Simulation summary

reaction 2 NH* → NH2* + N* on Mo/N-terminated β-Mo2N(001) | harmonic transition-state theory on rev-vdW-DF2 (remark: this method missed its lab check on barriers; a much lower path may exist) | log10 of the forward rate constant in s⁻¹ at 200 °C, per site at unit coverages -9.7 | log10 of the forward rate constant in s⁻¹ at 300 °C, per site at unit coverages -5.7 | log10 of the forward rate constant in s⁻¹ at 400 °C, per site at unit coverages -3.0 | log10(k_rev/s⁻¹) at 300 °C, per site at unit coverages -3.6
hydrogenated amorphous silicon carbonitride (a-SiCN:H, 21 at.% H, Si46N32C26H28 cell), reaction Si-H + NH3 → Si-NH2 + H2 of one molecule with one Si-H bond, scissile bond 1.49 Å, one site picked for a low-lying TS, Si reaction center bound to 1 H and 3 N, departing H bound to 1 Si | r2SCAN on r2SCAN+rVV10 geometries (remark: barely checked against measurements; the glass is a bond-switching model; other bonds change too; this glass's gap and easiest reactions may be those of defects; probably about 0.2 eV too low, to judge by coupled cluster on molecules; the highest of 2 saddles) | relative TS energy ΔETS (w.r.t. the gas-phase reactant and guest-free glass) 0.77 eV | transition-state energy above the molecule's lowest state beside the bond 1.02 eV
Si(CH3)3(N(C(CH3)(NCH3))(CH3))–Co(0001) adsorption system | rev-vdW-DF2 | nearest-neighbour N_ads–Co_surf distance 2.03 Å | nearest-neighbour C_ads–Co_surf distance 2.05 Å | length of the longest C-N bond within the adsorbed species 1.49 Å | intramolecular C–C bond length of the adsorbed species 1.52 Å | length of the N–Si bond in the adsorbed state 1.85 Å | length of the longest Si-C bond within the adsorbed species 1.89 Å
C–Cs pair (neutral atoms, isolated), lowest-lying state found, taken as positive with the positive pole at Cs | scalar-relativistic r2SCAN | dipole at 1 Å internuclear separation 2.62 D | dipole at 1.1 Å internuclear separation 3.58 D | dipole at 1.2 Å internuclear separation 4.31 D | dipole at 1.3 Å internuclear separation 4.83 D | dipole at 1.4 Å internuclear separation 5.12 D | dipole at 1.5 Å internuclear separation 5.27 D